Crystal  Symmetry  Case  Method  Remark  Result
Bi2Ti2O7  C2/m  V on Ti's site  r²SCAN with HSE06 band edges  -  0–0 transition energy for hole capture starting from charge state 0 2.56 eV; structural relaxation energy after a defect of charge 0 captures a hole 0.91 eV; average phonon energy for hole capture in charge state 0 82 meV; Huang–Rhys factor (lower bound) for hole capture in the 0 charge state 11.2; classical energy barrier for hole capture by multiphonon emission at charge 0 0.75 eV; PL band maximum ħω_max for radiative capture of a VBM hole in charge state 0 1.65 eV
CsAgCl₂  Cmcm  silver vacancy defect  r²SCAN+rVV10 with HSE06 band edges  further charges may be stable  zero-phonon line for electron capture in charge state 0 2.70 eV; E_rel (e⁻ capture at q = 0) 0.75 eV; avg. phonon energy (e⁻ capture at q = 0) 25 meV; Huang–Rhys factor S (lower bound, electron capture, q = 0) 30.6; classical ΔEb for nonradiative electron capture at charge 0 1.27 eV; peak emission energy Eem for electron capture at charge 0 (if radiative) 1.95 eV